{"formula": "DySI(001)", "sg": "Pmmn, #59", "case": "I termination above Dy, from the bulk band edges", "xc": "r2SCAN+rVV10", "remark": "4f levels left out", "ionization energy [eV]": 6.80}
{"formula": "rutile (titanium(IV) oxide)", "case": "complex formed by Mg incorporated on the Ti sublattice and Mg incorporated on the Ti sublattice", "xc": "HSE06", "remark": "sensitive to the host's soft mode; Mg_Ti–Mg_Ti(-4) may not be converged", "net spin moment at charge -4 [μB]": 0}
{"formula": "orthorhombic strontium hafnium oxide", "sg": "Pnma, #62", "case": "neutral missing Sr atom, Sr-rich regime", "xc": "r2SCAN", "formation enthalpy [eV]": 9.84}
{"formula": "CsSmSiS4", "sg": "P2_12_12_1, #19", "case": "Al incorporated on the Si sublattice, at the chemical potential limit most favorable to the defect", "xc": "r2SCAN+rVV10 with HSE06 band edges", "energy of formation for net charge +1 with the electron chemical potential at the VBM [eV]": 1.07, "energy of formation for net charge 0 with the electron chemical potential at the VBM [eV]": 1.17, "energy of formation for net charge -1 with the electron chemical potential at the VBM [eV]": 2.12}
{"formula": "Ir3Si5", "sg": "P2_1/c, #14", "case": "In incorporated on the Si sublattice, site 4e, (x, y, z) = (0.45, 0.22, 0.31), μ limit with the lowest defect E_form", "xc": "r2SCAN with HSE06 band edges", "energy of defect formation with the Fermi level at the gap centre [eV]": 0.60}
{"formula": "carborundum", "sg": "F-43m, #216", "case": "vacancy-mediated Bi diffusion on the Si sublattice, 3C, singly negative, unpaired electrons: 2", "xc": "HSE06", "remark": "The final single points moved r2SCAN's barrier by +0.19 eV, so it depends on the k-points, or on which electronic state a run finds; At the lowest form or the saddle a carrier is only weakly bound, and spreads over much of the supercell; In HSE06 the form with 0 unpaired electrons is 0.09 eV lower, and its own barrier is 4.93 eV", "ΔEm for 3D migration [eV]": 4.59, "highest transition state energy for dopant hopping [eV]": 3.24}
{"formula": "CrMoO4(111)", "sg": "Cmm2, #35", "case": "half a layer of Cr termination above O and MoO", "xc": "r2SCAN", "calculated band gap at the surface [eV]": 0.11}
{"formula": "Ca2NiRhSn4", "sg": "Amm2", "case": "(001) surface, ending in Ca over 2 Sn and Ni", "xc": "r2SCAN", "workfunction [eV]": 2.88}
{"formula": "cubic yttrium sesquioxide", "case": "complex formed by Si incorporated on the Y sublattice and Al incorporated on the Y sublattice", "xc": "HSE06", "double donor level (+/2+) above Ev [eV]": 1.00, "double donor level (+/2+) below Ec [eV]": 4.65, "transition level (-/+) above Ev [eV]": 4.77, "transition level (-/+) below Ec [eV]": 0.89}
{"formula": "Y8CoIn3(10-11)", "sg": "P6_3mc, #186", "case": "Y termination above 2 Y", "xc": "r2SCAN", "workfunction [eV]": 3.41}
{"formula": "CdZnTe2", "sg": "P-4m2, #115", "case": "F incorporated on the Te sublattice, at the chemical potential limit most favorable to the defect", "xc": "r2SCAN+rVV10 with HSE06 band edges", "energy of formation for net charge +1 with the electron chemical potential at the VBM [eV]": 0.66, "energy of formation for net charge 0 with the electron chemical potential at the VBM [eV]": 2.02, "energy of formation for net charge -1 with the electron chemical potential at the VBM [eV]": 2.71, "energy of formation for net charge -2 with the electron chemical potential at the VBM [eV]": 5.09}
{"formula": "LiLa2IrO6(011)", "sg": "P2_1/c, #14", "case": "O termination above La, from the bulk band edges", "xc": "r2SCAN", "E_vac − E_CBM [eV]": 3.68}